Relaxed structures from a DFT study of AsH3 adsorbed on fluorinated bixbyite In2O3(111), with 3.4 bridging F per nm²

They can include metastable forms and reference structures, such as a clean host or a free molecule. Learned potentials proposed many of the starting structures, and made any amorphous part.

A slab (AsF12H3In48O66), relaxed in r2SCAN+rVV10 with the first 43 atoms held:
130
Lattice="14.3236 0 0 -7.1618 12.4046 0 0 0 26" pbc="T T F"
F 4.151 0.143 5.001
F 12.12 3.526 5
F 5.206 8.733 5
F -0.077 6.39 5.285
F 1.662 9.144 5.285
F -1.592 9.274 5.285
O 3.451 6.006 5.653
O -3.689 6.41 5.653
O 0.231 12.391 5.653
O 8.844 3.03 5.839
O 5.36 3.228 5.839
O 7.274 6.145 5.839
O 10.521 0.148 5.889
O 2.026 3.216 5.889
O 8.93 9.039 5.889
In -1.907 5.341 6.19
In 3.485 8.084 6.189
In -1.586 11.382 6.19
In 3.672 1.929 6.34
In 7.034 1.99 6.258
In 10.812 2.217 6.339
In 9.079 5.097 6.258
In 5.365 5.315 6.258
In 6.994 8.256 6.339
In -0.003 8.269 6.433
In 1.715 5.209 6.535
In -3.512 8.311 6.535
In 1.789 11.287 6.535
In 0.351 2.24 6.654
In -5.401 10.977 6.654
In 5.042 11.591 6.654
O 1.878 0.639 6.799
O 12.827 1.309 6.797
O 6.772 10.455 6.797
O -0.246 4.362 7.107
O 3.502 10.012 7.106
O -3.265 10.432 7.107
O 5.278 0.785 7.202
O 11.001 4.179 7.202
O 5.2 7.438 7.201
O -1.668 7.31 7.318
O 1.661 7.307 7.317
O -0.001 10.191 7.318
O 7.31 2.253 8.326
O 5.444 4.949 8.331
O 8.711 5.21 8.325
O 10.554 1.843 8.534
O 3.479 2.341 8.536
O 7.443 8.219 8.535
O 1.936 4.872 8.705
O -3.91 8.293 8.71
O 1.969 11.643 8.707
O 0.293 2.019 8.834
O -5.557 11.132 8.837
O 5.26 11.65 8.833
In 2.059 0.864 9.149
In 6.879 10.185 9.15
In 5.419 1.292 9.205
In 12.538 1.351 9.154
In 10.492 4.045 9.204
In 5.561 7.066 9.208
In 0 4.136 9.308
In -3.571 10.33 9.327
In 3.571 10.337 9.31
In 7.157 4.137 9.368
In 8.755 1.205 9.457
In 3.821 4.216 9.465
In 1.78 6.922 9.468
In 8.897 6.983 9.458
In -2.064 7.403 9.478
In 0.264 10.491 9.478
O -0.293 6.244 9.776
O 1.891 9.025 9.788
O -1.605 9.542 9.82
O -1.927 3.394 9.932
O 5.178 9.041 9.93
O -3.262 12.375 9.923
O 6.885 0.059 10.113
O 10.828 5.924 10.11
O 3.756 6.428 10.128
O 5.595 3.044 10.382
O 8.883 3.33 10.377
O 6.994 6.036 10.38
O 1.666 0.966 11.299
O 12.654 0.958 11.3
O 7.161 10.482 11.293
O 9.131 0.855 11.46
O 0.254 3.93 11.514
O 3.327 4.084 11.466
O 9.028 7.488 11.46
O -3.877 10.225 11.547
O 3.626 10.665 11.516
O 1.477 6.974 11.83
O -1.9 7.595 11.77
O 0.383 10.226 11.828
In -0.364 6.029 11.957
In 2.106 9.089 11.969
In -1.75 9.679 12.043
In -1.705 3.056 12.099
In 5.357 9.401 12.095
In -3.652 12.372 12.084
In 0 0 12.166
In 7.336 0.036 12.305
In 3.496 6.053 12.32
In 10.641 6.327 12.294
In 10.841 0.185 12.444
In 1.895 2.93 12.445
In 8.733 9.306 12.43
In 8.965 2.963 12.457
In 5.239 3.172 12.462
In 7.277 6.288 12.458
O -1.763 11.697 12.721
O -2.023 5.047 12.761
O 3.784 8.132 12.752
O 7.061 2.138 12.878
O 8.96 5.058 12.873
O 5.46 5.245 12.877
O 3.66 1.858 13.02
O 10.893 2.258 13.012
O 6.916 8.31 13.005
F 0.056 1.886 13.33
F -5.583 11.402 13.345
F 5.497 11.514 13.329
F 2.175 4.758 13.646
F 1.956 11.934 13.648
F -4.186 8.108 13.679
As -1.846 9.303 14.854
H -3.009 10.024 15.461
H -1.987 8.014 15.612
H -0.774 9.925 15.713

A slab (AsF12H3In48O66), relaxed in r2SCAN+rVV10 with the first 43 atoms held:
130
Lattice="14.3236 0 0 -7.1618 12.4046 0 0 0 26" pbc="T T F"
F 4.151 0.143 5.001
F 12.12 3.526 5
F 5.206 8.733 5
F -0.077 6.39 5.285
F 1.662 9.144 5.285
F -1.592 9.274 5.285
O 3.451 6.006 5.653
O -3.689 6.41 5.653
O 0.231 12.391 5.653
O 8.844 3.03 5.839
O 5.36 3.228 5.839
O 7.274 6.145 5.839
O 10.521 0.148 5.889
O 2.026 3.216 5.889
O 8.93 9.039 5.889
In -1.907 5.341 6.19
In 3.485 8.084 6.189
In -1.586 11.382 6.19
In 3.672 1.929 6.34
In 7.034 1.99 6.258
In 10.812 2.217 6.339
In 9.079 5.097 6.258
In 5.365 5.315 6.258
In 6.994 8.256 6.339
In -0.003 8.269 6.433
In 1.715 5.209 6.535
In -3.512 8.311 6.535
In 1.789 11.287 6.535
In 0.351 2.24 6.654
In -5.401 10.977 6.654
In 5.042 11.591 6.654
O 1.878 0.639 6.799
O 12.827 1.309 6.797
O 6.772 10.455 6.797
O -0.246 4.362 7.107
O 3.502 10.012 7.106
O -3.265 10.432 7.107
O 5.278 0.785 7.202
O 11.001 4.179 7.202
O 5.2 7.438 7.201
O -1.668 7.31 7.318
O 1.661 7.307 7.317
O -0.001 10.191 7.318
O 7.311 2.241 8.33
O 5.451 4.94 8.325
O 8.713 5.205 8.326
O 10.553 1.843 8.535
O 3.48 2.338 8.535
O 7.446 8.219 8.534
O 1.93 4.873 8.71
O -3.91 8.29 8.707
O 1.97 11.646 8.705
O 0.295 2.027 8.837
O -5.562 11.136 8.834
O 5.263 11.651 8.834
In 2.059 0.866 9.15
In 12.541 1.353 9.149
In 5.42 1.284 9.209
In 10.491 4.048 9.205
In 5.569 7.065 9.203
In 6.88 10.184 9.154
In -0.003 4.148 9.328
In -3.581 10.329 9.31
In 3.575 10.338 9.307
In 7.158 4.13 9.367
In 8.757 1.202 9.465
In 3.823 4.215 9.458
In 1.778 6.917 9.478
In 8.897 6.981 9.457
In -2.061 7.389 9.478
In 0.273 10.486 9.468
O -0.304 6.245 9.82
O 1.897 9.03 9.776
O -1.604 9.531 9.789
O -1.929 3.393 9.923
O 5.182 9.04 9.931
O -3.262 12.369 9.93
O 6.874 0.04 10.128
O 10.825 5.934 10.112
O 3.774 6.416 10.111
O 5.595 3.039 10.38
O 8.886 3.324 10.382
O 6.994 6.03 10.377
O 1.66 0.961 11.293
O 12.65 0.961 11.299
O 7.162 10.481 11.299
O 9.119 0.841 11.466
O 0.241 3.936 11.548
O 3.32 4.075 11.459
O 9.013 7.481 11.46
O -3.892 10.213 11.517
O 3.627 10.661 11.514
O 1.529 6.964 11.771
O -1.89 7.624 11.829
O 0.379 10.198 11.829
In -0.351 6.051 12.043
In 2.118 9.075 11.957
In -1.766 9.685 11.969
In -1.733 3.057 12.084
In 5.363 9.401 12.099
In -3.663 12.344 12.096
In 14.319 0.001 12.166
In 7.329 0.002 12.32
In 3.518 6.052 12.296
In 10.619 6.336 12.305
In 10.834 0.177 12.445
In 1.894 2.911 12.429
In 8.738 9.297 12.444
In 8.952 2.951 12.462
In 5.234 3.16 12.458
In 7.269 6.283 12.456
O -2.093 5.029 12.72
O 3.799 8.13 12.76
O -1.777 11.617 12.752
O 7.046 2.107 12.877
O 8.936 5.047 12.878
O 5.459 5.231 12.872
O 3.664 1.835 13.005
O 10.879 2.241 13.021
O 6.917 8.305 13.012
F 0.076 1.869 13.347
F -5.562 11.409 13.329
F 5.496 11.511 13.33
F -4.157 8.132 13.648
F 1.948 11.91 13.646
F 2.238 4.728 13.68
As 0.004 6.115 14.853
H -0.034 4.735 15.431
H 1.175 6.631 15.641
H -1.093 6.702 15.706

A slab (AsF12H3In48O66), relaxed in r2SCAN+rVV10 with the first 43 atoms held:
130
Lattice="14.3236 0 0 -7.1618 12.4046 0 0 0 26" pbc="T T F"
F 4.151 0.143 5.001
F 12.12 3.526 5
F 5.206 8.733 5
F -0.077 6.39 5.285
F 1.662 9.144 5.285
F -1.592 9.274 5.285
O 3.451 6.006 5.653
O -3.689 6.41 5.653
O 0.231 12.391 5.653
O 8.844 3.03 5.839
O 5.36 3.228 5.839
O 7.274 6.145 5.839
O 10.521 0.148 5.889
O 2.026 3.216 5.889
O 8.93 9.039 5.889
In -1.907 5.341 6.19
In 3.485 8.084 6.189
In -1.586 11.382 6.19
In 3.672 1.929 6.34
In 7.034 1.99 6.258
In 10.812 2.217 6.339
In 9.079 5.097 6.258
In 5.365 5.315 6.258
In 6.994 8.256 6.339
In -0.003 8.269 6.433
In 1.715 5.209 6.535
In -3.512 8.311 6.535
In 1.789 11.287 6.535
In 0.351 2.24 6.654
In -5.401 10.977 6.654
In 5.042 11.591 6.654
O 1.878 0.639 6.799
O 12.827 1.309 6.797
O 6.772 10.455 6.797
O -0.246 4.362 7.107
O 3.502 10.012 7.106
O -3.265 10.432 7.107
O 5.278 0.785 7.202
O 11.001 4.179 7.202
O 5.2 7.438 7.201
O -1.668 7.31 7.318
O 1.661 7.307 7.317
O -0.001 10.191 7.318
O 7.315 2.252 8.325
O 5.455 4.944 8.326
O 8.723 5.213 8.33
O 10.555 1.846 8.534
O 3.478 2.34 8.535
O 7.447 8.219 8.535
O 1.933 4.875 8.707
O -3.914 8.289 8.706
O 1.973 11.641 8.709
O 0.293 2.02 8.834
O -5.563 11.138 8.834
O 5.254 11.647 8.837
In 2.059 0.868 9.155
In 5.417 1.292 9.205
In 12.538 1.35 9.152
In 10.498 4.053 9.209
In 5.568 7.064 9.205
In 6.877 10.186 9.15
In 0.001 4.139 9.31
In -3.584 10.333 9.308
In 3.566 10.328 9.326
In 7.163 4.136 9.367
In 8.758 1.205 9.458
In 3.825 4.216 9.458
In 1.788 6.926 9.477
In 8.899 6.984 9.465
In -2.062 7.399 9.468
In 0.278 10.488 9.477
O -0.298 6.249 9.785
O 1.899 9.02 9.817
O -1.611 9.533 9.776
O -1.925 3.395 9.931
O 5.183 9.04 9.925
O -3.262 12.373 9.933
O 6.876 0.061 10.112
O 10.847 5.935 10.129
O 3.769 6.41 10.113
O 5.6 3.044 10.378
O 8.889 3.329 10.379
O 6.998 6.035 10.381
O 1.662 0.964 11.3
O 12.654 0.958 11.295
O 7.163 10.476 11.298
O 9.13 0.845 11.459
O 0.256 3.926 11.516
O 3.333 4.069 11.462
O 9.032 7.479 11.466
O -3.888 10.217 11.515
O 3.624 10.647 11.544
O 1.5 6.95 11.818
O -1.862 7.635 11.832
O 0.365 10.248 11.77
In -0.348 6.03 11.964
In 2.092 9.079 12.042
In -1.762 9.702 11.956
In -1.704 3.059 12.097
In 5.372 9.383 12.088
In -3.665 12.35 12.1
In 7.159 12.402 12.165
In 7.323 0.021 12.297
In 3.521 6.036 12.303
In 10.653 6.347 12.32
In 10.845 0.18 12.437
In 1.898 2.922 12.444
In 8.747 9.296 12.444
In 8.966 2.955 12.457
In 5.243 3.157 12.457
In 7.287 6.279 12.462
O 3.834 8.091 12.724
O -2.015 5.057 12.752
O -1.781 11.629 12.761
O 7.059 2.113 12.873
O 8.971 5.051 12.878
O 5.478 5.222 12.878
O 3.668 1.84 13.013
O 10.896 2.255 13.009
O 6.935 8.303 13.017
F 0.059 1.884 13.33
F -5.559 11.409 13.329
F 5.503 11.528 13.338
F 2.186 4.748 13.648
F -4.13 8.139 13.646
F 1.947 11.942 13.658
As 1.299 8.944 14.821
H -0.078 8.434 15.174
H 2.046 8.014 15.735
H 1.272 10.141 15.725

A slab (AsF12H3In48O66), relaxed in r2SCAN+rVV10 with the first 43 atoms held:
130
Lattice="14.3236 0 0 -7.1618 12.4046 0 0 0 26" pbc="T T F"
F 4.151 0.143 5.001
F 12.12 3.526 5
F 5.206 8.733 5
F -0.077 6.39 5.285
F 1.662 9.144 5.285
F -1.592 9.274 5.285
O 3.451 6.006 5.653
O -3.689 6.41 5.653
O 0.231 12.391 5.653
O 8.844 3.03 5.839
O 5.36 3.228 5.839
O 7.274 6.145 5.839
O 10.521 0.148 5.889
O 2.026 3.216 5.889
O 8.93 9.039 5.889
In -1.907 5.341 6.19
In 3.485 8.084 6.189
In -1.586 11.382 6.19
In 3.672 1.929 6.34
In 7.034 1.99 6.258
In 10.812 2.217 6.339
In 9.079 5.097 6.258
In 5.365 5.315 6.258
In 6.994 8.256 6.339
In -0.003 8.269 6.433
In 1.715 5.209 6.535
In -3.512 8.311 6.535
In 1.789 11.287 6.535
In 0.351 2.24 6.654
In -5.401 10.977 6.654
In 5.042 11.591 6.654
O 1.878 0.639 6.799
O 12.827 1.309 6.797
O 6.772 10.455 6.797
O -0.246 4.362 7.107
O 3.502 10.012 7.106
O -3.265 10.432 7.107
O 5.278 0.785 7.202
O 11.001 4.179 7.202
O 5.2 7.438 7.201
O -1.668 7.31 7.318
O 1.661 7.307 7.317
O -0.001 10.191 7.318
O 7.311 2.241 8.33
O 5.452 4.94 8.325
O 8.713 5.205 8.326
O 10.553 1.843 8.535
O 3.48 2.338 8.535
O 7.446 8.219 8.534
O 1.93 4.873 8.71
O -3.91 8.29 8.707
O 1.97 11.646 8.705
O 0.294 2.027 8.837
O -5.562 11.136 8.834
O 5.262 11.651 8.834
In 12.541 1.353 9.149
In 2.059 0.867 9.15
In 5.419 1.284 9.209
In 10.491 4.049 9.205
In 5.57 7.065 9.203
In 6.88 10.184 9.154
In -0.003 4.148 9.327
In -3.581 10.329 9.311
In 3.575 10.338 9.307
In 7.158 4.13 9.368
In 8.757 1.203 9.465
In 3.823 4.215 9.458
In 1.778 6.917 9.478
In 8.897 6.981 9.457
In -2.061 7.389 9.478
In 0.273 10.487 9.468
O -0.304 6.245 9.82
O 1.896 9.03 9.776
O -1.604 9.531 9.789
O -1.929 3.393 9.923
O 5.182 9.04 9.931
O -3.262 12.37 9.93
O 6.874 0.04 10.128
O 10.825 5.934 10.113
O 3.774 6.416 10.11
O 5.595 3.04 10.38
O 8.885 3.324 10.382
O 6.994 6.03 10.377
O 1.66 0.961 11.294
O 12.65 0.961 11.299
O 7.162 10.481 11.299
O 9.118 0.841 11.466
O 0.241 3.936 11.547
O 3.32 4.076 11.46
O 9.013 7.482 11.46
O -3.892 10.214 11.517
O 3.627 10.661 11.514
O 1.53 6.963 11.77
O -1.89 7.625 11.829
O 0.379 10.198 11.83
In -0.35 6.051 12.043
In 2.118 9.076 11.957
In -1.767 9.685 11.969
In -1.732 3.057 12.084
In 5.363 9.402 12.099
In -3.663 12.344 12.096
In 14.319 0.001 12.166
In 7.329 0.002 12.32
In 3.518 6.053 12.294
In 10.62 6.336 12.305
In 10.834 0.177 12.445
In 1.893 2.912 12.43
In 8.738 9.297 12.444
In 8.952 2.952 12.462
In 5.235 3.16 12.458
In 7.27 6.284 12.457
O -2.091 5.03 12.721
O 3.798 8.131 12.76
O -1.778 11.617 12.752
O 7.046 2.107 12.878
O 8.937 5.047 12.878
O 5.458 5.232 12.873
O 3.664 1.836 13.005
O 10.88 2.242 13.02
O 6.917 8.305 13.012
F 0.074 1.87 13.345
F -5.563 11.409 13.329
F 5.495 11.511 13.33
F -4.156 8.133 13.648
F 1.948 11.91 13.646
F 2.229 4.726 13.679
As 0.017 6.146 14.855
H -0.029 4.775 15.454
H 1.2 6.664 15.622
H -1.061 6.759 15.712

A slab (AsF12H3In48O66), relaxed in r2SCAN+rVV10 with the first 43 atoms held:
130
Lattice="14.3236 0 0 -7.1618 12.4046 0 0 0 26" pbc="T T F"
F 4.151 0.143 5.001
F 12.12 3.526 5
F 5.206 8.733 5
F -0.077 6.39 5.285
F 1.662 9.144 5.285
F -1.592 9.274 5.285
O 3.451 6.006 5.653
O -3.689 6.41 5.653
O 0.231 12.391 5.653
O 8.844 3.03 5.839
O 5.36 3.228 5.839
O 7.274 6.145 5.839
O 10.521 0.148 5.889
O 2.026 3.216 5.889
O 8.93 9.039 5.889
In -1.907 5.341 6.19
In 3.485 8.084 6.189
In -1.586 11.382 6.19
In 3.672 1.929 6.34
In 7.034 1.99 6.258
In 10.812 2.217 6.339
In 9.079 5.097 6.258
In 5.365 5.315 6.258
In 6.994 8.256 6.339
In -0.003 8.269 6.433
In 1.715 5.209 6.535
In -3.512 8.311 6.535
In 1.789 11.287 6.535
In 0.351 2.24 6.654
In -5.401 10.977 6.654
In 5.042 11.591 6.654
O 1.878 0.639 6.799
O 12.827 1.309 6.797
O 6.772 10.455 6.797
O -0.246 4.362 7.107
O 3.502 10.012 7.106
O -3.265 10.432 7.107
O 5.278 0.785 7.202
O 11.001 4.179 7.202
O 5.2 7.438 7.201
O -1.668 7.31 7.318
O 1.661 7.307 7.317
O -0.001 10.191 7.318
O 5.446 4.937 8.348
O 7.313 2.247 8.355
O 8.725 5.208 8.352
O 10.538 1.869 8.572
O 3.506 2.335 8.565
O 7.437 8.21 8.565
O 1.927 4.873 8.71
O -3.916 8.286 8.729
O 1.969 11.638 8.72
O 0.291 2.026 8.848
O -5.557 11.14 8.845
O 5.255 11.651 8.844
In 2.058 0.868 9.154
In 5.419 1.274 9.217
In 12.539 1.351 9.151
In 10.506 4.068 9.209
In 5.548 7.079 9.208
In 6.88 10.192 9.15
In -0.01 4.141 9.305
In -3.581 10.336 9.305
In 3.576 10.328 9.303
In 7.154 4.139 9.369
In 3.804 4.225 9.449
In -2.043 7.403 9.446
In 0.271 10.456 9.443
In 8.755 1.184 9.454
In 1.779 6.921 9.457
In 8.896 6.987 9.486
O -0.293 6.248 9.811
O 1.894 9.019 9.801
O -1.608 9.532 9.806
O -1.933 3.399 9.958
O 5.178 9.047 9.96
O -3.257 12.369 9.96
O 6.892 0.022 10.145
O 3.755 6.42 10.142
O 10.846 5.956 10.154
O 6.97 6.028 10.404
O 5.677 2.992 10.466
O 8.888 3.417 10.456
O 1.666 0.978 11.316
O 12.635 0.956 11.315
O 7.174 10.476 11.309
O 9.081 0.892 11.509
O 0.246 3.937 11.543
O 3.307 4.075 11.457
O -3.888 10.193 11.536
O 3.592 10.678 11.531
O 8.984 7.386 11.559
O 1.498 6.959 11.858
O -1.824 7.636 11.858
O 0.373 10.153 11.859
In -0.342 6.019 11.992
In 2.123 9.055 11.979
In -1.778 9.695 11.986
In -1.69 3.052 12.113
In 5.356 9.436 12.117
In -3.671 12.352 12.113
In -7.161 12.403 12.165
In 3.468 6.066 12.334
In -3.581 6.447 12.302
In 0.203 12.262 12.287
In 9.064 2.885 12.428
In 5.099 3.232 12.443
In 7.165 6.37 12.448
In 10.858 0.168 12.458
In 1.868 2.912 12.464
In 8.739 9.305 12.46
O -2.058 5.053 12.778
O 3.816 8.132 12.769
O -1.765 11.646 12.771
O 5.437 5.249 12.947
O 3.655 1.845 13.06
O 7.059 2.144 13.115
O 10.924 2.231 13.091
O 8.889 5.006 13.149
O 6.918 8.356 13.072
F -5.546 11.423 13.346
F 5.496 11.496 13.349
F 0.033 1.881 13.353
F 2.204 4.724 13.668
F -4.103 8.146 13.67
F 1.913 11.97 13.681
H 7.027 2.068 14.081
As 8.949 4.918 15.018
H 10.335 5.537 15.158
H 8.277 6.273 15.234
